{"compound": "ordered PbSe0.5Te0.5", "space_group": "R-3m", "system": "(11-20) facet, film thickness 6.8 Å", "method": "GGA-PBE", "mean distance to the nearest neighbour [Å]": 3.077, "distance between the film's outermost nuclei [Å]": 4.647, "shortest distance between two atoms [Å]": 3.014}
{"compound": "CdCl2", "system": "ultrathin sheet", "method": "HSEsol", "computed widest gap near the Fermi level [eV]": 5.395, "computed gap between filled and empty levels [eV]": 5.395}